DFT results

Q: What does HSE06 give for thiospinel ZnCr2S4?
A: The theoretical minimum direct band gap is 1.81 eV.

Task: estimate the r²SCAN result for Ga1 Hg1 In1 S2 Se2 (space group C2).
Answer: high-frequency dielectric constant ε_∞ (r2SCAN) 6.88

Task: estimate the r²SCAN result for a La4 O5 Te1(01-12) slab (space group P-3m1).
Answer: specific surface energy 0.54 J m-2

Task: estimate the r2SCAN+rVV10 result for Al3 Sb1 Se1 Te2 (space group Cmc21).
Answer: atomic volume 29.9 Å³/atom

Task: estimate the r²SCAN result for Hf2 La1 N10 Ta2 Y3 (space group P1).
Answer: ΔE_f -1.69 eV atom⁻¹

Task: estimate the r2SCAN+rVV10 result for Ca1 La2 Sb2 (space group P4/mbm).
Answer: atomic volume 32.2 Å³/atom

Q: What does r²SCAN give for Cu2 I5 Pt1 (space group I4/m)?
A: The ΔE_f is -0.16 eV atom⁻¹.

Q: What does r2SCAN+rVV10 give for the (001) surface of Rb3LiHf11Te24 (space group P-1)?
A: The IP is 5.07 eV.